We ran PBEsol (partly with r2SCAN force constants) + T-matrix and Boltzmann transport on W on Si's site in 4H-SiC in P63mc (4H polytype, quasi-cubic (k) Si site, charge +2, no free-carrier scattering, 1e20 defects/cm³) (remark: the same calculation in r2SCAN missed its lab check on dopants that give free carriers; the defect's scattering is probably a little low; from a small supercell, whose images affect the defect strongly) and found that its in-plane (⊥ c) lattice thermal conductivity at 300 K is 123 W/(m·K) and its c-axis lattice thermal conductivity κ_L at 300 K is 109 W/(m·K).
When the gas-phase dissociative ionization e⁻ + TeOF4 → TeF4⁺ + O + 2 e⁻ is calculated with r2SCAN-D4//ωB97X-D3(BJ) (remark: not checked against measurements), the thermochemical onset at 0 K is 13.85 eV.
When H adatom on Ir(111) precovered with 7.8 Si atoms per nm² (A = 1.03 nm²) is calculated with r2SCAN+rVV10//rev-vdW-DF2 (remark: the same calculation in rev-vdW-DF2 missed its lab check on clean surfaces), the E_form (ref. H₂(g)) is -0.63 eV and the adsorption energy difference from the bare surface (positive if weaker) is -0.01 eV.
We ran HSE06 (relaxed in HSE06) on interstitial O₂ in a-InGaZnO with In:Ga:Zn = 4:1:1 (adjacent to a void, where the charge 0 state is a triplet O₂ molecule with no metal bound to either O) (remark: a learned potential made the glass; not checked against measurements, and a related check on crystals missed; one site in one model) and found that its U_eff is 0.04 eV.
When a Ga atom (bonded to 5 O at 1.86 to 2.11 Å) in a-InGaZnO (In:Ga:Zn = 2:2:1) (melt-quench model no. 3, without defects) is calculated with HSE06 on r2SCAN geometries (remark: such values missed their lab check; a learned potential made the glass), the ⁷¹Ga NMR quadrupolar coupling parameter C_Q is 19.8 MHz.
When the reaction Ru(C2H5)Cp(CO)2* → Ru(CH3CH)Cp(CO)2* + H* on Ru(0001) precovered with 5.0 O per nm² (A = 1.59 nm²) is calculated with harmonic transition-state theory on optB88-vdW//rev-vdW-DF2 (remark: the same calculation in rev-vdW-DF2 missed its lab check on clean surfaces' barriers; may be too fast, as any rise to the separated fragments isn't counted), the log10(k_1/s⁻¹), forward step, T = 200 °C is 7.9, the log10(k_1/s⁻¹), forward step, T = 300 °C is 8.7, the log10(k_1/s⁻¹), forward step, T = 400 °C is 9.3 and the log10 of the reactive sticking coefficient at 300 °C, neglecting site blocking by the layer is 0.0.
When the gas-phase reaction Al(CH3CH(CH2)CH3)2(CH3O) → Al(CH3CH(CH2)CH3)(CH3O)(CH3) + CH3CHCH2 is calculated with ωB97M(2)//PBE0-D3(BJ) (remark: the same calculation in ωB97M-V missed its lab check on main-group barriers), the enthalpy of activation at 298 K for a single step is 166.7 kJ mol⁻¹.
We ran r²SCAN on LiNbO3 in R3c (LiNbO3-type structure, in tension along [10-10], other stresses relaxed) and found that its shortest Li–O bond length at peak stress among bonds present in the unstrained crystal is 2.04 Å, its d_max(Li–O) at peak stress over pairs that are neighbors at zero strain is 2.42 Å, its shortest Nb–O bond length at peak stress among bonds present in the unstrained crystal is 1.82 Å and its d_max(Nb–O) at peak stress over pairs that are neighbors at zero strain is 2.42 Å.
We ran LAK on r2SCAN geometries on a Zn atom (bonded to 4 O; 2.63 Å from the defect) at an O vacancy holding one H (charge -1; as H on metal; the missing O was bonded to 2 In and 1 Ga; nearest metals Zn at 1.5 Å, In at 1.9 Å, Zn at 2.1 Å, Zn at 2.6 Å and Ga at 3.0 Å) in InGaZnO₄ quenched into the amorphous state at 270 K ps⁻¹ (remark: such values missed their lab check; a learned potential made the glass; metals trap two of the electrons, and in HSE06 such forms are almost never as stable as charge +1; includes a lasting rearrangement of the glass) and found that its C_Q (e²qQ/h) of ⁶⁷Zn is 36.2 MHz.
We ran r2SCAN+rVV10 on Si-doped polar orthorhombic HfO₂ (Pca2₁) with Si on 6.25% of cation sites ((111) film, +2% biaxial strain, one Hf₃₀Si₂O₆₄ SQS) (remark: the polar phase is strongly distorted) and found that its cell volume per cation is 33.62 Å³, its mean anion polar displacement (fluorite reference) is 0.180 Å and its mean in-plane stress (tensile positive) is 4.0 GPa.
When interstitial F in amorphous In-Ga-Zn oxide (In:Ga:Zn = 1:1:4) (at a site where it rests at charge -1 as a fluoride ion, with F bonded to Zn at 2.05 Å, In at 2.14 Å, Zn at 2.18 Å, Fermi level at the conduction band minimum, against ½F2) is calculated with DD-PBE0 (remark: a learned potential made the glass; not checked against measurements; one site in one model; includes a lasting rearrangement of the glass), the E_f (q = -1) is -3.58 eV.
We ran r2SCAN+rVV10//rev-vdW-DF2 on Ni(111) with adsorbed CH₂NH₂ (remark: the same calculation in rev-vdW-DF2 missed its lab check) and found that its formation energy relative to CH₄(g), NH₃(g) and H₂(g) is 0.66 eV.
We ran ωB97M-V/SMD//B3LYP-D4 with 12 explicit outer waters on [Y(H₂O)₈]³⁺(aq) + HPO₄²⁻(aq) ⇌ [Y(HPO₄)(H₂O)₇]⁺(aq) + H₂O (ligand, in any protonation state: phosphate) (remark: this method missed its lab check; the method's mean absolute error on like measurements is 1.8 log units) and found that its log stability constant (log₁₀ K) at 25 °C is 7.7 and its standard molar Gibbs energy of reaction at 25 °C is -44.1 kJ mol⁻¹.
When the cyclo[CH₂CH₂CH₂CH₂CH₂CH](a) → cyclo[CH₂CH₂CH₂CH₂CHCH](a) + H(a) step on a Mo₃Si(110) slab with Si termination is calculated with RPBE//rev-vdW-DF2, the activation energy (E_a) relative to the adsorbed reactant state is 1.20 eV.
We ran r2SCAN+rVV10 on the reaction Ge-O + HF → Ge-F + H-O of one molecule with one Ge-O bond in a-GeO₂ (site-averaged over 3 representative bonds) (remark: barely checked against measurements; a learned potential made the glass; probably about 0.2 eV too low, to judge by coupled cluster on molecules; at some sites the attacked bond doesn't fully break) and found that its transition state energy E_TS (referenced to the free gas and pristine glass) is 0.36 eV and its activation barrier ΔE‡ referenced to the molecule's most stable precursor state at the bond is 0.87 eV.
We ran PBE0-D3(BJ)//ωB97X-D3(BJ) on the gas-phase dissociative ionization e⁻ + SnH3(NiPr2) → SnH2(NiPr2) + H⁺ + 2 e⁻ (remark: not checked against measurements) and found that its thermochemical onset at 0 K is 16.48 eV.
When gaseous C2HF5⁻ (doublet, much stretched, anion of: pentafluoroethane) is calculated with ωB97X-D3(BJ) (remark: the ion is at best metastable), the energy of zero-point vibrations is 0.866 eV, the smallest harmonic wavenumber is 58 cm^-1 and the max. harmonic vib. freq. is 3270 cm^-1.
When H-free amorphous silicon oxycarbide (9% C) with one extra La atom (mean of per-cell minimum-energy sites) is calculated with HSE06 on r2SCAN geometries (remark: not checked against measurements; the glass is a bond-switching model), the donor level (0/+) above E_v is 4.67 eV.
When the addition MoOCl₄(g) + H₂O(g) → Mo(OH)₂Cl₄(g) is calculated with transition-state theory with Eckart tunneling on ωB97M-V//ωB97X-D3(BJ) (remark: not checked against measurements; may be far slower at low pressure), the base-10 logarithm of the high-pressure-limit probability of reaction per collision at 100 °C is -21.4, the base-10 logarithm of the high-pressure-limit probability of reaction per collision at 200 °C is -17.8, the base-10 logarithm of the high-pressure-limit probability of reaction per collision at 300 °C is -15.5 and the base-10 logarithm of the high-pressure-limit probability of reaction per collision at 400 °C is -13.8.
When an ordered monolayer of the alkyne C6H10 (Ge-H* + R-C≡CH → Ge-CH=CHR*, R = butyl) on hydrogen-terminated germanium (100) 2×1 surface with one hydrogen atom on every dimer atom (3.13 × 10¹⁴ molecules/cm², 1 per cell) is calculated with rev-vdW-DF2 (remark: this kind of calculation missed its lab check), the monolayer thickness (top atom of the uncoated surface to top atom of the molecules, excluding H) is 5.0 Å.
We ran ωB97M-V/SMD//B3LYP-D4 on the aqueous cleavage of the Ge-S bond of Ge(OH)3-SGeH3 (a cluster model of sulfur-passivated germanium) by HCl (1 M pre-complexed etchant, +3 explicit H2O, associative route) (remark: this method missed its lab check; in ωB97M-V/SMD it lies below a neighboring minimum, so is no barrier from that side) and found that its G_rel(TS2) at 25 °C (Ge–S bond rupture, isolated reactants = 0) is 66.5 kJ mol⁻¹.
We ran r2SCAN+rVV10//rev-vdW-DF2 on the conversion of adsorbed Ta(CH₃)₃Cl₂ and adsorbed Al(CH₃)₃ into adsorbed Al(CH₃)₃Cl and adsorbed Ta(CH₃)₃Cl on Al-terminated Al₃Ta(110) (remark: the same calculation in rev-vdW-DF2 missed its lab check; an adsorbed state has a lower form, perhaps behind a barrier; DFT didn't follow the whole path) and found that its E_act vs. separately adsorbed reactants is 0.38 eV.
We ran r2SCAN on r2SCAN+rVV10 geometries on a substrate-free ZrO₂ film with a thickness of 2 cation layers, cut parallel to the (001) plane of the polar Pca21 crystal (polar axis [001], 2 H₂O added to each side of the 27 Å² surface cell, positive and negative refer to the as-cut polarization) (remark: not checked against measurements) and found that its polymorph energy of the bulk from which the slab was cut, measured from the monoclinic (P21/c) bulk is 50.0 meV per cation.
When Ir_2/ML-MoTe₂ (ML = monolayer) (lowest-energy geometry found, no chemical reaction with the support) is calculated with PBEsol (remark: the same calculation in r2SCAN+rVV10 missed its lab check; rests on an intact structure that is metastable against reacting with the surface), the binding energy per atom relative to isolated adatoms (positive = bound) is 0.25 eV, the E_detach (one atom to an isolated adatom) is 0.50 eV, the energy per atom relative to the bulk metal is 3.87 eV and the energy released per atom on forming the adsorbed cluster from free gas-phase atoms (positive if exothermic) is 4.51 eV.
We ran PBE0-D3(BJ) on gaseous HfCl3Br and found that its d_Hf-Cl (central atom-ligand bond) is 2.301 Å, its d_Hf-Br (central atom-ligand bond) is 2.453 Å, its IAO atomic charge at the Hf centre is 1.18 e and its Bader charge of the central Hf atom is 2.39 e.
When a surface N atom (bonded to 3 H and Al; donating an H bond to Cl, donating 2 H bonds to N; 0.1 Å below the adsorbate-free surface's top heavy atom) beside reacted HCl (split into Cl (with no bond to the surface) and H (on N)) on AlN(0001) with 75% NH₂ and 25% NH₃ on the top-layer Al sites (surface concentration Γ = 1.00 nm⁻²) is calculated with r2SCAN on r2SCAN+rVV10 geometries (remark: the slab has an unscreened polarization field; other products may be lower), the Bader atomic charge q(N) in the electronic ground state is -1.57 e and the Bader charge of N with the core hole (hole charge included) is -1.43 e.
When HBr adsorbed on hydroxylated bixbyite In2O3(111), with 3.4 bridging OH per nm² (coverage 0.56 per nm², intact) is calculated with rev-vdW-DF2//r2SCAN+rVV10 (remark: not checked against measurements; at best metastable, as a reacted form is lower in r2SCAN+rVV10), the E_slab+ads − E_slab − E_ads,free is -0.32 eV.
When the gas-phase dissociative electron attachment e⁻ + AlMe3(NCMe) → AlMe2(NCMe) + CH3⁻ (NCMe: acetonitrile) is calculated with B2GP-PLYP-D3(BJ)//ωB97X-D3(BJ) (remark: not checked against measurements), the thermochemical onset at 0 K is 3.18 eV.
When gallium on a copper site at a coherent twin boundary (CTB) on (111) in Cu in Fm3̄m, #225 is calculated with RPBE on r2SCAN geometries (remark: not checked against measurements), the E_seg at the site nearest the fault plane, negative for binding is -0.035 eV.
We ran PBE0-D3(BJ)/SMD//B3LYP-D4 on the reaction in which H₃PO₄ cleaves the Sn–N bond of Sn(OH)₃-NHSn(OH)₃, a model fragment of an oxidised tin nitride surface, in an aqueous medium (extra explicit waters: 3, etchant: 1 M, path: new group binds to the metal first) (remark: this method missed its lab check; no saddle was found, so a constrained structure stands in for it; includes the metal's uptake of water; the metal may hold too few waters; forms with a further bridge, which can be much lower, were left out) and found that its G_rel(TS2) at 25 °C (Sn–N bond rupture, isolated reactants = 0) is -52.1 kJ mol⁻¹.
We ran r2SCAN+rVV10 on the initially bare rutile SnO₂(110) surface at HCl coverage of 3.1 nm⁻² (cell area 1.29 nm²) (remark: from a provisional projection; sensitive to the slab's thickness) and found that its initial mean ICOHP of intact Sn–O backbonds, surface Sn later bonded to 1 added Cl is -5.00 eV and its post-modification mean ICOHP of surviving back bonds to O at surface Sn bonded to 1 added Cl is -4.45 eV.
When rock-salt Al₀.₆₇Sc₀.₃₃N doped with 8.33 at.% In (cation basis) (0 GPa, Al₂₈Sc₁₆In₄N₄₈ quasirandom supercell, single configuration) is calculated with HSE06 on r2SCAN+rVV10 geometries (remark: this method missed its lab check), the calculated energy band gap (counting any defect levels) is 2.74 eV.